Calculated properties

RPBE//r2SCAN+rVV10 predicts that the reaction Zr* + Hacnac(g) → Zr(acnac)* + H* (on O) (acnac = 4-iminopent-2-en-2-olate) at a top Zr atom (originally bonded to 6 O) on m-ZrO2(-111), clean surface (lateral cell area of 1.33 nm²) (remark: not checked against measurements) has a reaction energy of the ligand's uptake of -0.40 eV.

r2SCAN meta-GGA gives H in an interstitial position in HfZrO4 (HZO) (space group Pc, monoclinic) (polar o-phase, (001) planes stacked Hf/Zr/Hf/Zr, q = -1) a Bader partial charge q on one zirconium atom lying 1.9 Å from the defect center of 2.59 e, a Bader partial charge q on one hafnium atom lying 2.0 Å from the defect center of 2.60 e, a 2-atom average of the O net atomic charge (Bader) at 2.1 Å from the defect center of -1.33 e, a 3-atom average of the O net atomic charge (Bader) at 2.3 Å from the defect center of -1.32 e, a Bader partial charge q on one oxygen atom lying 2.5 Å from the defect center of -1.35 e and a 2-atom average of the Hf net atomic charge (Bader) at 2.6 Å from the defect center of 2.65 e.

LDA on r2SCAN+rVV10 geometries predicts that a shorted capacitor of wurtzite Al0.67Sc0.33N (0001) between Pt(111) electrodes (8 cation planes thick, ordered alloy with zigzag chains of the rarer cation, fcc Pt strained to fit the film, abrupt single-domain model, with 2/3 N added for each outermost cation at its top interface, polarized away from the top interface) (remark: not checked against measurements; an electrode reconstructed) has an electric field in the film perpendicular to the interfaces (positive in the polarisation direction) of -1.1 MV/cm.

rev-vdW-DF2 gives the dissociation of adsorbed BHBr into adsorbed BH and Br on Mo(110) a boron-bromine distance in the activated complex (bond being broken) of 2.15 Å, an absolute value of the transition-state imaginary frequency, frozen slab of 30 cm^-1, a net Bader charge on the adsorbate in the activated complex of -0.82 e and a ZPE difference between transition state and initial state of -0.02 eV.

RPBE//r2SCAN+rVV10 gives the reaction GeH4 → GeH3* + H* (dissociative adsorption) on uncovered Ir(111) surface (1.02 nm² slab cell) (remark: not checked against measurements) a reaction energy relative to the separated reactants, product at the best site found of -0.82 eV.

ωB97M-V//r2SCAN+rVV10 predicts that the reaction OH* + aniline → NHPh* + H2O on α-cristobalite SiO2(101) with 4.9 single silanols per nm² (1.63 nm² cell) (remark: r2SCAN+rVV10 missed its lab check on barriers) has an ETS − EIS, with the adsorbed state as initial state (IS) of 1.80 eV and a ΔETS (vs. separated reactants) of 0.95 eV.

r2SCAN meta-GGA gives an In atom (bonded to 5 O; 2.49 Å from the defect) at interstitial H (charge +1; as a hydroxyl; nearest metals In at 2.5 Å, Zn at 2.5 Å, In at 2.7 Å, In at 2.7 Å and Zn at 2.7 Å) in amorphous In-Ga-Zn oxide (In:Ga:Zn = 1:1:2) (remark: not checked against measurements; a learned potential made the glass; without the cell's charged background, about 0.2 eV higher per unit of positive charge; with the core hole its sign may differ) an initial-state In 1s core-level shift (CLS) from the mean In binding energy in the defect-free film of 0.18 eV and an initial-state In 1s core-level shift (CLS) from the same atom's binding energy in the pristine structure of 0.31 eV.

r2SCAN meta-GGA gives an O atom (bonded to 1 In, 1 Ga and 2 Zn; 3.31 Å from the defect) at interstitial H (charge +1; as a hydroxyl; nearest metals Ga at 2.5 Å, Zn at 2.5 Å, Zn at 2.9 Å, In at 3.1 Å and In at 3.4 Å) in reduced-density amorphous InGaZnO4 (ρ = 5.24 g cm⁻³) (remark: not checked against measurements; a learned potential made the glass; without the cell's charged background, about 0.2 eV higher per unit of positive charge; with the core hole its sign may differ) an initial-state O 1s core-level shift (CLS) from the mean O binding energy in the defect-free film of -0.10 eV and an initial-state O 1s core-level shift (CLS) from the same atom's binding energy in the pristine structure of -0.22 eV.

B2GP-PLYP-D3(BJ)//ωB97X-D3(BJ) gives the gas-phase ion-pair formation e⁻ + GaMe2(NMe2) → GaMe(NMe2)⁺ + CH3⁻ + e⁻ (remark: not checked against measurements) a 0 K thermochemical limit for the reaction of 9.32 eV.

PBEsol ΔSCF on r2SCAN+rVV10 geometries predicts that a surface Ru atom (bonded to 9 Ru, and to Ru of the adsorbate; level with the adsorbate-free surface's top heavy atom; one of 2 alike) beside reacted (benzene)(1,3-cyclohexadiene)ruthenium (split into C12H13Ru (on Ru) and H (on Ru)) on bare Ru(0001) (coverage 0.99 per nm²) (remark: its lab check passed, but had no case like this; other products may be lower) has a binding energy of the Ru 3d5/2 photoemission line (zero at the Fermi level, calibrated using one measured line) of 279.68 eV and a ΔEB(Ru 3d5/2) relative to the substrate line of -0.31 eV.

rev-vdW-DF2 gives pseudomorphic Cu on Al(110) (remark: the same calculation in r2SCAN+rVV10 missed its lab check on wetting; includes a change of the substrate itself) an incremental formation energy per atom of layer 1 vs. unstrained bulk metal (negative values indicate wetting) of -0.10 eV, a change in surface energy on adding the first monolayer, relative to the bulk metal of -0.14 J m-2, an Eb(1 ML) = (E_slab + N E_atom − EML/slab)/N of 3.70 eV and a burial energy per atom of the first monolayer, below the substrate's top layer of 0.10 eV.

HSE06 hybrid DFT predicts that wurtzite AlN doped with Zn on 18.8% of cation sites and charge-compensated by vacancies on 6.25% of the N sites (relaxed lattice parameters and positions (zero stress), one Al39Zn9N45 SQS, no configurational averaging) (remark: not checked against measurements) has a cell length a of 3.156 Å and a cell length c of 5.032 Å.

r2SCAN+rVV10 gives AlMe2Cl adsorbed on bare CoSi2(111), ending in a Si-Co-Si trilayer (molecularly adsorbed at 0.91 per nm²) (remark: not checked against measurements; counts from the monomer, though the vapour can be largely dimers; at best metastable, as a reacted form is lower in r2SCAN+rVV10) an adsorption energy (negative if bound) of -1.40 eV.

r2SCAN+rVV10 predicts that a shorted capacitor of polar (Pca21) HfO2 (001) between Ti(0001) electrodes (8 cation planes thick, hcp Ti strained to fit the film, abrupt single-domain model, polarization counted from cubic fluorite, planes counted from the interface that the polarization points away from) (remark: not checked against measurements) has a LDOS at EF (cation plane 1) of 0.087 per eV per cation, a LDOS at EF (cation plane 2) of 0.0048 per eV per cation, a LDOS at EF (cation plane 3) of 0.00055 per eV per cation, a LDOS at EF (cation plane 4) of 8.3e-05 per eV per cation, a LDOS at EF (cation plane 5) of 0.00032 per eV per cation and a LDOS at EF (cation plane 6) of 0.0043 per eV per cation.

ωB97X-D3(BJ) predicts that gaseous BMe3(NMe3)⁺ (doublet, cation of: trimethyl(trimethylamine)boron) has a maximum C–B–N valence angle of 115 °.

r2SCAN+rVV10 predicts that H in an interstitial position in In4AsP3 (space group P-43m, cubic) (ordered alloy) has a minimum H–P interatomic distance in charge state +1 of 1.40 Å and a minimum H–In interatomic distance in charge state -1 of 2.13 Å.

RPBE predicts that In at the coincidence heterointerface of Cu(111) on Si-terminated 3C-SiC(111) (areal solute density 1/0.72 nm⁻², commensurate 13:9 surface cells, θ = 13.9°, ε(SiC) = -1.4%, -1.4%) (remark: not checked against measurements; an idealized interface, with no sites tried inside the SiC) has a segregation energy at the most stable site, relative to a substitutional site in bulk Cu (negative = favorable segregation) of -0.14 eV.

ωB97M-V//PBE0-D3(BJ) gives gaseous TiF2 an E(BS singlet) − E(triplet) of 32.7 kJ mol⁻¹.

transition-state theory on ωB97M(2)//PBE0-D3(BJ) predicts that the gas-phase reaction HfCp(OiPr)3 → HfCpH(OiPr)2 + Me2CO (remark: not checked against measurements; the saddle lies below the separated products) has a lg(k∞/s⁻¹) at T = 200 °C of -8.4, a lg(k∞/s⁻¹) at T = 300 °C of -4.5 and a lg(k∞/s⁻¹) at T = 400 °C of -1.8.

r2SCAN+rVV10 predicts that the reaction Si-N + H2S → Si-SH + H-N of one molecule with one Si-N bond in a-SiN:H ([H] = 20 at.%, cell composition Si44N62H26) (at one 1.79 Å bond picked for a low transition state, for a low product and as typical, with the attacked Si bonded to 1 H and 3 N, and the leaving N to 1 H and 2 Si at angles of 109° and 136° to the bond) (remark: the glass is a bond-switching model; includes a lasting rearrangement of the glass) has a ΔE_ZPE (free gas + empty glass → pre-reactive complex) of 0.08 eV, a zero-point energy correction to the transition-state energy relative to the free gas and the empty glass of 0.02 eV and a change in zero-point energy on reaction (from the free molecule and the empty glass) of 0.19 eV.

r2SCAN with half a core hole predicts that an O atom (of a hydroxyl; neighbours Zn at 1.97 Å (which has 4 O), In at 2.14 Å (5 O); H at 0.970 Å; 0.97 Å from the defect) at interstitial H (charge +1; as a hydroxyl; nearest metals Zn at 2.5 Å, Zn at 2.5 Å, In at 2.7 Å, Ga at 2.9 Å and Zn at 3.0 Å) in amorphous In-Ga-Zn-O (In:Ga:Zn = 1:3:6) (remark: such values missed their lab check; a learned potential made the glass; the structure isn't a minimum in HSE06) has an E_onset(with defect) − E_onset(without defect) for the same atom's O K-edge absorption of 2.48 eV and an O K-edge absorption centroid shift relative to the same atom without the defect of 1.44 eV.

r2SCAN+rVV10 predicts that the reaction Mg(CO)* + 2 Cl* → Mg vacancy + MgCl2(CO)(g) at a top Mg atom (originally bonded to 5 Cl) on MgCl2 surface with (10-14) orientation (lateral cell area of 1.56 nm²) (remark: not checked against measurements) has an etch product desorption energy of 3.34 eV.

rev-vdW-DF2 predicts that WOCl4 adsorbed on W(110) (remark: some starts fell apart, so it may be short-lived) has a shortest W_ads–W_surf distance of 2.64 Å, a closest Cl(ads)–W(surf) contact of 2.44 Å, a closest O(ads)–W(surf) contact of 2.07 Å, a largest W-Cl bond length inside the adsorbate of 2.51 Å and an intra-adsorbate W–O bond length of 2.09 Å.

r2SCAN+rVV10 predicts that Se on S's site in free-standing monolayer 1T-SnS2 (remark: not checked against measurements) has a formation enthalpy of the neutral defect relative to solid Se and α-S of 0.16 eV.

PBEsol on r2SCAN geometries gives the γ-line for a rigid shift of 1/6[11-2] on the (111) plane of GaN (gallium nitride) (space group F-43m, cubic) (glide-set slip) (remark: not checked against measurements) an unstable stacking fault energy γ_usf with relaxation only normal to the slip plane of 1775 mJ/m² and a GSFE at full slip (normal relaxation only) of -46.5 mJ/m².

r2SCAN on r2SCAN+rVV10 geometries gives an N atom (in Cl3H3MoN2; bonded to 2 H and N; accepting an H bond from N, donating an H bond to Cl) of the adsorbed product of the step N-MoCl4* + N2H4 → N-MoCl3(NHNH2)* + HCl (earlier: MoCl5 binds at N-H and loses Cl as HCl) on NH2/NH-terminated β-Si3N4(0001) with 6.0 NH2 nm⁻² and 6.0 NH nm⁻² (adsorbed at a surface density of 0.67 × 10¹⁴ per cm²) (remark: the product may have lower forms) a ground-state q_Bader(N) of -0.80 e, a final-state Bader charge of N, including the core-hole charge of -0.94 e and a change in adsorbate Bader electron population from the ground state to the core-hole state (overestimates electron transfer) of 0.21.

DD-r2SCAN gives a Fe dopant on a Si site in sinoite (disilicon dinitride oxide) (most stable geometry for each charge state) (remark: not checked against measurements) an E(-/2-) - E_VBM of 5.70 eV, a ∂(ε(-1/-2) − E_VBM)/∂P of 26 meV/GPa and a pressure coefficient of the depth of the (-1/-2) charge transition level below the conduction band edge of 38 meV/GPa.

PBEsol on r2SCAN geometries gives an extra Ge atom in amorphous SiO2 (charge +2, Fermi level at mid-gap, mean over cells' lowest sites) (remark: not checked against measurements; a learned potential made the glass) an E_sol (ref. bulk Ge) of 3.57 eV and an E_sol vs. isolated Ge atom of -0.58 eV.

PBE0-D3(BJ) predicts that the gas-phase reaction SnH3(OtBu) → SnH2 + tBuOH (remark: not checked against measurements) has a ΔH_rxn at 298 K of 90.7 kJ mol⁻¹ and an entropy change of the reaction at 298 K and 1 bar of 153 J/(mol K).

r2SCAN ΔSCF on r2SCAN+rVV10 geometries predicts that an N atom (in C2H7N, which has no bond to the surface; bonded to H and 2 C) of reacted Sn(NMe2)4 (split into C6H20N3Sn (with H2 from the slab, with no bond to the surface) and C2H7N (with H from the slab, with no bond to the surface)) on O/TiN(111) (1 ML in bulk-continuation N sites, 1/3 of the O present as OH) (adsorbed at a surface density of 1.08 × 10¹⁴ per cm²) (remark: its lab check passed, but had no case like this; an idealized termination; other products may be lower; the hole is probably overscreened in this small cell) has a binding energy of the N 1s photoemission line (zero at the Fermi level, calibrated using one measured line) of 399.60 eV, a ΔEB(N 1s) relative to the substrate line of 2.39 eV and a final-state component of the N 1s CLS (referenced to the substrate line) of 2.55 eV.

HSE06 hybrid DFT gives a Si vacancy with added 2 H near the interface of SiO2 on Si(001) (model 3) (in the silicon, 3.4 Å away from interface 1) (remark: one site in one model; a nearby site is lower; a lower state of another sort isn't counted; includes a wider rearrangement of the stack; not checked against measurements) a binding energy (positive if bound) relative to 2 separate atoms of interstitial H 8.3 Å into the Si (Fermi level at the VBM of Si) of 3.06 eV and a binding energy (positive if bound) relative to 2 separate atoms of interstitial H 8.3 Å into the Si (Fermi level at mid-gap of Si) of 4.17 eV.

r2SCAN+rVV10 gives La-substituted Ga0.75Sc0.25N in the rocksalt structure (La cation-site fraction 4.17%) (relaxed lattice parameters and positions (zero stress), one Ga34Sc12La2N48 SQS, no configurational averaging) (remark: this method missed its lab check) a ΔE relative to wurtzite of 482.1 meV per formula unit.